We ran r2SCAN+rVV10 on TlHgKTe (F-43m) and found that its enthalpy of formation is -0.56 eV per atom.